First-principles data

| Formula | System | Theory | Remark | Quadrupole coupling C_Q of ¹⁷O [MHz] | Field-gradient asymmetry η |
|---|---|---|---|---|---|
| amorphous InGaZnO4 | O atom (bonded to 1 In and 2 Ga; 2.90 Å from the defect) at an O vacancy holding two H (charge +2; as one H on metal and a hydroxyl; the missing O was bonded to 2 In and 1 Ga; nearest metals Ga at 1.8 Å, In at 2.1 Å, In at 3.0 Å, Ga at 3.7 Å and Ga at 3.7 Å) | r²SCAN | such values missed their lab check; a learned potential made the glass | 4.44 | 0.19 |